[hybrid DFT (HSE06)] magnesium fluorotitanate (MgTiF₆) [Fm-3m, no. 225]: calculated minimum direct band gap = 6.94 eV, density = 2.71 g/cm³, energy above the convex hull of competing phases = -80 meV/atom
[DFT (r2SCAN)] GdCrNbN₄ [Amm2, no. 38]: heat of formation = -1.12 eV per atom
[r2SCAN+rVV10] W₂MoTe₆ [Cmcm, no. 63]: heat of formation = -0.16 eV per atom
[r2SCAN+rVV10] CsFePO₄ [Pnma, no. 62]: net magnetization = 0.00 Bohr magnetons per atom
[r2SCAN+rVV10] NaZnPSe₄ [I-4, no. 82]: heat of formation = -0.56 eV per atom
[DFT (r2SCAN)] Cu₃Au₃Si [R-3m, no. 166]: net magnetization = 0.00 Bohr magnetons per atom
[DFT-PBE] indium monobromide (InBr) [Fm-3m, no. 225]: density = 4.29 g/cm³, energy of cohesion = 2.52 eV per atom; vs experimental value: InBr (orthorhombic, Cmcm): density = 4.96 g/cm³
[DFT (r2SCAN)] Rh3Pt2Ge3 [Pbam]: calculated E_gap = 0.00 eV
[hybrid DFT (HSE06)] RbFe2Cl2F5 [P4/mbm]: calculated E_gap = 3.97 eV
[PBEsol+DMFT at 600 K with a fixed double counting, paramagnetic] VCrIr₆ [Fm-3m, no. 225], double counting: fixed, kelvin: 600: E_g (DMFT, paramagnetic) = 0.0 eV, correlation-induced mass enhancement calculated with DMFT = 1.6, Sommerfeld coefficient γ per formula unit from DMFT = 33.4 mJ/(mol K²), largest dynamically screened local magnetic moment along a single axis in the paramagnetic phase (DMFT) = 1.2 μ_B, largest unscreened (instantaneous) local moment along one axis within DMFT = 2.31 μ_B
[hybrid DFT (HSE06)] K₃Lu(O₂)₃ [R32, no. 155]: calculated minimum direct band gap = 4.08 eV, density = 1.97 g/cm³
[DFT (r2SCAN)] sodium trichloride (NaCl₃) [Pa-3, no. 205]: heat of formation = -1.03 eV per atom
[r2SCAN+rVV10] Rb₃AlC₈Cl₆ [P1, no. 1]: density = 2.55 g/cm³, energy of cohesion = 5.39 eV per atom
[r2SCAN+U] NiCoF₄ [I4₁md, no. 109]: cell volume per atom = 11.4 Å³ per atom
[DFT (r2SCAN)] chalcopyrite CGSe: heat of formation = -0.57 eV per atom; vs experimental value: formation enthalpy = -316.6 kJ/mol
[DFT (r2SCAN)] EuTaO₂N [P4/mmm, no. 123]: heat of formation = -2.60 eV per atom
[hybrid DFT (HSE06)] LuZrTaO₆ [Cm, no. 8]: heat of formation = -3.34 eV per atom
[DFT (r2SCAN)] Cs₄Pb₃P₄S₁₅ [P1, no. 1]: cell volume per atom = 31.0 Å³ per atom
[DFT (r2SCAN)] ZrNiBe₂ [R-3m, no. 166]: shear modulus = 72 GPa, Young modulus = 184 GPa
[DFT (r2SCAN)] CoH2 [Fm-3m]: heat of formation = 0.15 eV per atom
[DFT (r2SCAN)] CaSi₃ [I4/mmm, no. 139]: incompressibility = 62 GPa
[hybrid DFT (HSE06)] barium metagermanate (BaGeO₃) [Cmcm, no. 63]: cell volume per atom = 17.3 Å³ per atom
[hybrid DFT (HSE06)] AlO(OH) [Pmn21]: calculated E_gap = 7.90 eV
[DFT-PBE] La₂MgCrO₆ [P2₁/c, no. 14]: density = 6.19 g/cm³, energy above the convex hull of competing phases = 7 meV/atom, energy of cohesion = 6.16 eV per atom, DOS at E_F = 0.71 per eV per atom
[r2SCAN+rVV10] Na₅FeS₄ [P2₁/m, no. 11]: density = 2.29 g/cm³, energy above the convex hull of competing phases = 22 meV/atom, energy of cohesion = 3.42 eV per atom
[hybrid DFT (HSE06)] HfZrI₆ [Pmm2, no. 25]: calculated minimum direct band gap = 0.39 eV
[DFT (r2SCAN)] Fe3Cr5O12 [R3]: net magnetization = 0.20 Bohr magnetons per atom
[r2SCAN+U+rVV10 fit to orders, Monte Carlo] cubic perovskite RbVF₃: Néel temperature from energy mapping = 98 K; vs experimental value: Néel temperature = 130 K (cubic perovskite)
[r2SCAN+U] Rb₃NiO₂(O₂)₂ [P-1, no. 2] (remark: the magnetic order is undecided): maximum magnetic moment on an individual atom = 0.78 μ_B, saturation magnetic polarisation J_s = 0.00 T, energy advantage of parallel spin alignment over the best alternative arrangement = -7 meV per magnetic atom
[DFT (r2SCAN)] RbKSrBr₄ [Imma, no. 74]: density = 2.85 g/cm³, energy above the convex hull of competing phases = 48 meV/atom, energy of cohesion = 3.39 eV per atom
[r2SCAN+rVV10] Cs2BeMn2Se4 [P42/mcm]: density = 4.64 g/cm³, energy of cohesion = 3.75 eV per atom
[DFT (r2SCAN)] MnRuH2 [R-3m]: density = 8.01 g/cm³, energy of cohesion = 3.59 eV per atom, DOS at E_F = 0.356 per eV per atom